{"formula": "As1 Cu1 Na2", "sg": "Cmcm", "case": "+1% uniaxial strain along [001]", "xc": "DFT-r2SCAN", "remark": "without LO-TO splitting", "ω_max(Γ) [cm⁻¹]": 295}
{"formula": "BeZn4S5", "sg": "I-4m2", "case": "+2.4% biaxial strain in the (001) plane", "xc": "HISS", "calculated lowest direct bandgap [eV]": 4.260, "ΔE vs. the undeformed cell [meV/atom]": 7.139, "average in-plane normal stress (+ tensile, − compressive) [GPa]": 2.527}
{"formula": "Nb1 Si2 Ti1", "sg": "Pmn21", "xc": "DFT-PBEsol", "enthalpy of formation [eV per atom]": -0.76}
{"formula": "Cd1 Cu2 S4 Si1", "sg": "Pmn21", "case": "+0.75% uniaxial strain along [010]", "xc": "DFT-r2SCAN", "ΔE vs. the undeformed cell [meV/atom]": 0.267, "uniaxial normal stress (compression negative) [GPa]": 0.600}
{"formula": "Bi1 Na3 S4", "sg": "I-42m", "xc": "DFT-PBEsol", "average electron effective mass [mₑ]": 0.55}
{"formula": "S3 Se3 Sn2 Zr1", "sg": "P3m1", "case": "+1.5% uniaxial strain along [11-20]", "xc": "sX-LDA", "calculated Eg [eV]": 1.00}
{"formula": "ScNbP2", "sg": "R3m", "xc": "MACE-MPA-0 (machine-learned potential)", "B0 [GPa]": 104}
{"formula": "CoAg4Sn", "sg": "C2/m", "xc": "DFT (LDA)", "remark": "doubtful: it includes the strain energy of another functional's geometry", "enthalpy of formation [eV per atom]": 0.23}
{"formula": "C1 N2 Nb1 Ta2", "sg": "Ama2", "xc": "AM05", "D(E) averaged from about 0.4 eV below to about 0.4 eV above EF [states/eV per atom]": 0.241}
{"formula": "PtCuSbS2", "sg": "Cmc21", "xc": "TASK", "D(E) averaged from about 0.2 eV below to about 0.2 eV above EF [states/eV per atom]": 0.117}
{"formula": "Sb3Al2N5", "sg": "I-4m2", "xc": "PET-OMat-S (machine-learned potential)", "lowest optical phonon frequency at Γ (imaginary shown as negative) [cm⁻¹]": -33.32}
{"formula": "RbTlO", "sg": "R3m", "xc": "DFT-PBEsol", "average electron effective mass [mₑ]": 0.26}
{"formula": "ordered In0.5Ga0.5Sn", "sg": "P4/mmm", "xc": "DFT-PBEsol", "lowest optical phonon frequency at Γ (imaginary shown as negative) [cm⁻¹]": 41.18}
{"formula": "O3 Si1 Sn1", "sg": "R-3", "xc": "DFT-r2SCAN", "lowest optical phonon frequency at Γ (imaginary shown as negative) [cm⁻¹]": 122.5, "mean phonon thermal conductivity κph at a temperature of 300 K [W m⁻¹ K⁻¹]": 20.58, "κph(300 K) perpendicular to the c axis [W m⁻¹ K⁻¹]": 30.02, "lattice thermal conductivity parallel to c (300 K) [W m⁻¹ K⁻¹]": 1.694, "orientation-averaged phonon thermal conductivity at 300 K for isotopically pure material [W m⁻¹ K⁻¹]": 21.26}
{"formula": "Ag1 Al6 Ba1", "sg": "P4/mmm", "xc": "DFT-r2SCAN", "calculated Eg [eV]": 0.00}
{"formula": "Hf3Al2B4", "sg": "R32", "case": "-0.8% uniaxial strain along [1-100]", "xc": "DFT-r2SCAN", "D(E) averaged from about 0.2 eV below to about 0.2 eV above EF [states/eV per atom]": 0.126, "ΔE vs. the undeformed cell [meV/atom]": 0.725, "uniaxial normal stress (compression negative) [GPa]": -2.384}
{"formula": "C6 N4", "sg": "P21/c", "case": "at 2 GPa", "xc": "HSE06+D3(BJ)", "calculated lowest direct bandgap [eV]": 2.956}
{"formula": "ordered Mg0.25Hg0.5Zn0.25Te", "sg": "P3m1", "case": "+1.12% shear strain between [11-20] and [0001]", "xc": "DFT-r2SCAN", "lowest optical phonon frequency at Γ (imaginary shown as negative) [cm⁻¹]": 17.82}
{"formula": "Cl3 Cs1 Li2", "sg": "Immm", "xc": "DFT (LDA)", "calculated Eg [eV]": 4.95}
{"formula": "Ga2 Te3", "sg": "Cc", "xc": "DFT-PBEsol", "elastic Debye temperature θD [K]": 187.5, "lab value": "Ga2 Te3 (zinc-blende, F-43m): Debye temperature 245 K (polycrystal, from elastic constants, sound velocities)"}
{"formula": "Ru3 V2 Zn1", "sg": "P4/mmm", "xc": "DFT-PBEsol", "resistivity–mean free path product in the basal plane [10⁻¹⁶ Ω m²]": 10.96, "ρ0λ along c [10⁻¹⁶ Ω m²]": 81.00, "Poisson's ratio from the Hill-averaged bulk and shear moduli": 0.302, "speed of sound (longitudinal, polycrystalline) [km/s]": 6.320, "polycrystalline shear wave velocity [km/s]": 3.368, "elastic Debye temperature θD [K]": 474.5}
{"formula": "Cd1 Pb3 Te4", "sg": "Pmmm", "case": "+1% biaxial strain in the (001) plane", "xc": "PET-OMAD-S (machine-learned potential)", "volume per atom [Å³/atom]": 32.2}
{"formula": "Sr3CaSe4", "sg": "Cmmm", "xc": "DFT-HSE06", "enthalpy of formation [eV per atom]": -2.24}
{"formula": "Cs1 P1 Rb2", "sg": "Fm-3m", "xc": "DFT-HSE06", "enthalpy of formation [eV per atom]": -0.11}
{"formula": "S3 Ta1 Te1 Zr1", "sg": "P3m1", "case": "on the lattice of TaMoS3Te", "xc": "rVV10", "mean nearest-neighbour distance [Å]": 2.563, "⟨d⟩ from the Zr site to its 6 NNs [Å]": 2.547}
{"formula": "ordered Mg0.5Cd0.5GeP2", "sg": "I-4", "xc": "DFT-PBEsol", "speed of sound (longitudinal, polycrystalline) [km/s]": 5.501, "polycrystalline shear wave velocity [km/s]": 2.957, "elastic Debye temperature θD [K]": 350.6}
{"formula": "RhAl3", "sg": "Cmcm", "xc": "DFT (LDA)", "remark": "doubtful: it includes the strain energy of another functional's geometry", "energy relative to the P63/mmc phase [meV/atom]": -6.93}
{"formula": "Pb3SnTe4", "sg": "R-3m", "xc": "DFT-PBEsol", "B0 [GPa]": 45}
{"formula": "Cu2 Ge1 S3", "sg": "Imm2", "case": "+2.4% uniaxial strain along [001]", "xc": "DFT-r2SCAN", "volume per atom [Å³/atom]": 18.4}
{"formula": "Ni2 Sc1 Si2", "sg": "I4/mmm", "xc": "DFT-PBEsol", "a [Å]": 3.773, "length of lattice vector c [Å]": 9.527, "mass per unit volume [g/cm3]": 5.351, "mean nearest-neighbour distance [Å]": 2.382, "lab value": "a = 3.806, c = 9.579 Å (tetragonal)"}
{"formula": "ordered Sn0.25Ge0.75Se0.25Te0.75", "sg": "Pm", "xc": "DFT-HSE06", "calculated Eg [eV]": 0.70}
{"formula": "Pb1 Se1 Sn4 Te4", "sg": "I4mm", "xc": "DFT-HSE06", "average electron effective mass [mₑ]": 0.23}